Simulation summary

At the DFT-HSE06 level, an N vacancy near the interface of SiO2 on the polar faces of Al0.25Ga0.75N (5.8 Å deep in Al0.25Ga0.75N from interface 2, the N-polar (000-1) face of Al0.25Ga0.75N in contact with SiO2, coordinated by 2 Al and 2 Ga) (remark: one site in one model; includes a wider rearrangement of the stack; this method missed its lab check; includes rebonding) shows a vertical level above valence band of Al0.25Ga0.75N (charge 0 to -1) of 4.27 eV, a relaxation energy after the vertical transition (charge 0 to -1) of 0.77 eV, a vertical level above valence band of Al0.25Ga0.75N (charge -1 to 0) of 2.67 eV, a relaxation energy after the vertical transition (charge -1 to 0) of 0.82 eV and a mass-weighted displacement ΔQ between the charge states (0/-1) of 5.5 amu^½ Å.